Task: estimate the r²SCAN result for the InGa2PAs2(1 0 0) surface (space group Imm2, orthorhombic) (film 8.1 angstroms in thickness).
Answer: ionization potential (IP) 5.35 eV

Q: What does PBE give for neutral antisite W on the Ta sublattice in Ta3W4 (space group R3, rhombohedral) (35-atom supercell, W-rich conditions)?
A: The ΔEf is -0.29 eV.

Q: What does PBE give for Te2MoO9 (space group Cmmm, orthorhombic)?
A: The mass per unit volume is 4.927 g/cm^3, the average nearest-neighbor distance is 1.905 Å, the a-axis lattice constant is 5.399 Å, the b lattice parameter is 16.19 Å, the cell parameter along the c axis is 3.818 Å and the average distance between Te and its 6 nearest neighbours is 1.913 Å.

Q: What does PBEsol give for an isolated sheet of HfSn2Te5Se?
A: The average nearest-neighbor distance is 2.829 Å, the distance between the outermost atomic planes is 3.801 Å, the a-axis lattice constant is 3.848 Å, the b lattice parameter is 21.48 Å, the average distance between Se and its 3 nearest neighbours is 2.743 Å and the average distance between Te and its 3 nearest neighbours is 2.930 Å.

Q: What does HSE06 give for an isolated sheet of ZnPTe3 (space group C2/m, monoclinic) (layer number N = 1)?
A: The ionization potential (IP) is 5.29 eV.

Q: What does r²SCAN give for Ti3Cu2Al2 (space group I4mm)?
A: The a-axis lattice constant is 2.865 Å and the cell parameter along the c axis is 25.21 Å.

Q: What does PBEsol give for an isolated sheet of Hf3SeS5?
A: The average nearest-neighbor distance is 2.539 Å, the distance between the outermost atomic planes is 3.059 Å, the a-axis lattice constant is 6.250 Å, the average distance between Se and its 3 nearest neighbours is 2.661 Å and the average distance between S and its 3 nearest neighbours is 2.525 Å.

Q: What does PBE+D3(BJ) give for an isolated sheet of BiSbSeTe2 (space group Pm, monoclinic) (layer number N = 1)?
A: The average nearest-neighbor distance is 2.955 Å, the distance between the outermost atomic planes is 7.428 Å, the a-axis lattice constant is 4.205 Å and the b lattice parameter is 7.295 Å.

Q: What does PW91 give for a substitutional Sn impurity at the Ga site in GaAl3O6 (space group R3, rhombohedral) (substitution level 1/4) (remark: doubtful: it includes the strain energy of another functional's geometry)?
A: The substitutional energy is 3.31 eV.

Q: What does AM05 give for the MgCdSe2(11-20) surface (space group P3m1, trigonal) (film 6.5 angstroms in thickness)?
A: The EA is 3.61 eV.

Task: estimate the PBEsol result for the MgZnO2(11-20) surface (space group P3m1, trigonal) (film 8.2 angstroms in thickness).
Answer: EA 3.65 eV

Task: estimate the PBE result for a substitutional Sb impurity at the As site in Au3AsS3 (space group R3c, rhombohedral) (substitution level 1/4) (remark: doubtful: it includes the strain energy of another functional's geometry).
Answer: substitutional energy -0.32 eV

Q: What does PBEsol give for the NiTeSe(11-20) surface (space group P3m1, trigonal) (film 5.6 angstroms in thickness)?
A: The surface energy is 0.77 J/m^2.

Q: What does RPBE give for the B20 ruthenium monosilicide(0 0 1) surface (film 4.7 angstroms in thickness)?
A: The work function φ is 4.47 eV.

Q: What does PBE give for the SiSn(10-10) surface (space group P63mc, hexagonal) (hydrogen-terminated film, 3.7 Å thick)?
A: The ionization potential (IP) is 4.88 eV.

Task: estimate the LDA result for Ti4S2Se3Te3 (space group P3m1, trigonal).
Answer: average DOS within approximately ±0.4 eV of the Fermi level 0.691 states/eV per atom

Q: What does PBEsol give for TiTaRu2Al2 (space group Pmm2, orthorhombic)?
A: The a-axis lattice constant is 3.085 Å, the b lattice parameter is 4.319 Å and the cell parameter along the c axis is 13.28 Å.

Q: What does LDA give for AlCo3 (space group Pm-3m)?
A: The average DOS within approximately ±0.4 eV of the Fermi level is 1.569 states/eV per atom, the spin polarization ratio near the Fermi energy is -57.17 % and the largest local magnetic moment (spin contribution) is 1.242 μB.

Task: estimate the optB88-vdW result for the CdZnSeTe(11-20) surface (space group R3m, rhombohedral) (film 6.4 angstroms in thickness).
Answer: ionization potential (IP) 5.54 eV

Q: What does MACE-MPA-0 (machine-learned potential) give for Zr2VN3 (space group P-3m1)?
A: The C44 is 129.8 GPa.

Q: What does PBE+D3(BJ) give for a sheet of GaS (space group P63mc) (2 layers)?
A: The average nearest-neighbor distance is 2.342 Å, the distance between the outermost atomic planes is 12.32 Å and the average layer-to-layer distance is 7.692 Å.

Task: estimate the PBEsol result for K2BiAsSnS6 (space group P3, trigonal) (remark: doubtful).
Answer: CBM effective mass 0.68 m_e

Q: What does PBEsol give for HfTa2NbN4 (space group P-6m2, hexagonal)?
A: The average DOS within approximately ±0.4 eV of the Fermi level is 0.230 states/eV per atom.

Q: What does HSEsol give for the (11-20) surface of InAl2P2As (space group P3m1) (6.0 Å film)?
A: The ionization potential (IP) is 5.91 eV.

Task: estimate the PBE result for CuGaS2 (space group Cm) (under -1% of biaxial strain in the (10-10) plane).
Answer: a-axis lattice constant 6.642 Å, b lattice parameter 3.762 Å and cell parameter along the c axis 6.166 Å

Q: What does r²SCAN give for O3-NaRuO2?
A: The magnetic moment is 0.25 Bohr magnetons per atom.

Task: estimate the PBEsol result for P substituting for Ge (next to 3 Ge and 1 Si) in Ge2Si3 (space group C2/m) (1 in 12).
Answer: substitutional energy 0.27 eV

Task: estimate the r²SCAN result for the Hf2ZrC3(10-10) surface (space group P-3m1, trigonal) (film 8.5 angstroms in thickness).
Answer: work function φ 3.90 eV

Q: What does LDA give for the (001) surface of Ti4NbN5 (space group Immm) (15.0 Å film)?
A: The work function φ is 3.14 eV.

Q: What does PBE give for the MnP-type palladium monogermanide(0 1 0) surface (space group Pnma, orthorhombic) (film 3.5 angstroms in thickness)?
A: The average DOS within approximately ±0.4 eV of the Fermi level is 0.555 states/eV per atom.

Task: estimate the HSE06 result for a neutral missing Ba atom (site 1 of 2) in 1:2 ordered perovskite barium magnesium niobate (30-atom supercell).
Answer: calculated largest eigenvalue gap in the neighborhood of the Fermi level 2.721 eV, calculated E_LUMO − E_HOMO 0.000 eV, total spin moment ms of the cell 2 μB and largest local magnetic moment (spin contribution) 0.454 μB

Task: estimate the PBEsol result for the B19 TiPt(1 0 0) surface (film 4.6 angstroms in thickness).
Answer: work function φ 4.60 eV